DFT results

Crystal  Symmetry  System  Method  Remark  Result  measured
Ni4Cu4Zn  I4/mmm  (101) surface  r2SCAN meta-GGA  -  specific surface energy 2.2 J m⁻²  -
moganite (SiO2)  -  -  r2SCAN+rVV10  -  E_form -3.1 eV/atom  SiO2 (α-quartz, P3121): formation enthalpy = -911 kJ/mol (298 K)
TbSnGe  Cmcm  -  r2SCAN+rVV10  -  shear modulus 48 GPa; Young's modulus (Y) 118 GPa  -
Hf4GeC2  Cmcm  -  r2SCAN meta-GGA  -  mass density 12.31 g/cm^3; signed distance to the hull of all other phases (positive above) 43 meV per atom; cohesive energy (E_coh) 7.26 eV/atom; density of states at the Fermi level 0.33 per eV per atom  -
FeSn2  I4/mcm  -  r2SCAN meta-GGA  -  E_form 0.1 eV/atom  -
(001) Te5O4F22 surface  I41/a  -  r2SCAN+rVV10  -  specific surface energy 0.1 J m⁻²  -
(100) YCuTe2 surface  P2/m  -  HSE06, as a correction to r2SCAN+rVV10  -  HSE06 ionisation potential (IP) 5.27 eV; electron affinity χ calculated with HSE06 4.58 eV  -
La3Pd4Ga4  Immm  (107) surface  r2SCAN meta-GGA  -  specific surface energy 1.0 J m⁻²  -
Sc4SbS2  Cmcm  -  r2SCAN meta-GGA  -  mass density 4.25 g/cm^3; signed distance to the hull of all other phases (positive above) 16 meV per atom; cohesive energy (E_coh) 5.09 eV/atom; density of states at the Fermi level 0.37 per eV per atom  -
Li2CaGeO4  I-42m  start: HSE06  GW (G0W0@HSE06)  -  theoretical band gap 7.7 eV  -
Gd3RuO7  Cmcm  -  r2SCAN+rVV10  the magnetic order is undecided  total magnetic moment per atom 0.4 Bohr magnetons per atom  -
(001) Mn5GeB2 surface  I4/mcm  -  PET-MAD, on structures that it relaxed and DFT didn't  on (001), next to Mn  activation energy for N2* dissociation (ML potential energies and geometries) 0.96 eV; transition-state energy ETS for dissociative adsorption of N2 (ML force field for both relaxation and energies) -1.18 eV  -
Ag16Ta15TcO48  P1  -  r2SCAN meta-GGA  -  shear modulus 73 GPa; Young's modulus (Y) 193 GPa  -
(103) Pb4CrSn11Te16 surface  I4/mmm  -  r2SCAN+rVV10  -  specific surface energy 0.4 J m⁻²  -
ordered Hf0.5Ti1.5As  I4mm  -  r2SCAN meta-GGA  -  E_form -1.0 eV/atom  -
(010) Cu2GeTeS2 surface  Imm2  -  RPBE  relaxed again to a volume 9% larger than its try's  hydrogen adsorption energy calculated with the RPBE functional 0.17 eV  -